## ScPt2Ga [I-4m2]
HISS results
computed band gap: 0.00 eV

## NaRb2TlF6 [R-3], biaxial ε∥ = -2.25%, (0001) plane
DD-r²SCANH results
computed band gap: 8.99 eV

## zinc-blende SrO [F-43m]
DFT (LDA) results
computed band gap: 2.43 eV
expt.: SrO (Fm-3m): band gap 5.77 eV

## CaAgBi [P6_3mc]
HISS results
computed band gap: 0.25 eV

## FrAuSe [Cmcm]
TASK results
computed band gap: 2.99 eV

## SrAuZnGa2 [I-4m2]
DFT-HSE06 results
computed band gap: 0.00 eV

## LaPd2Sb [R-3m]
BEEF-vdW results
computed band gap: 0.00 eV

## K2PBr5 [I4mm], at the lattice parameters of K2PCl5
DFT-HSE06 results
computed band gap: 2.88 eV

## Sc2AlSi2 [P4/mbm]
SG4 results
computed band gap: 0.00 eV

## SrAs2S4 [P1]
DD-RSH-CAM results
computed band gap: 2.58 eV

## ZnZrTa [Cmme]
HSE12 results
computed band gap: 0.00 eV

## Ca2SSe [R-3m], biaxial ε∥ = -1.5%, (0001) plane
DFT-HSE06 results
computed band gap: 3.00 eV